* Li2TlAlTe4 (I-4, #82): r²SCAN+rVV10 shifted to the HSE06 gap refractive index at long wavelengths 2.71, electronic permittivity 7.34, refractive index at 589 nm 3.67, birefringence at long wavelengths 0.020, birefringence at 589 nm 0.218, onset of direct absorption at 1 per μm 2.00 eV
* ordered Cd0.5Zn0.5F2 (I4_1/a, #88): r²SCAN shifted to the HSE06 gap refractive index at long wavelengths 1.55, electronic permittivity 2.39, refractive index at 589 nm 1.56, birefringence at long wavelengths 0.005, birefringence at 589 nm 0.005, Abbe number 73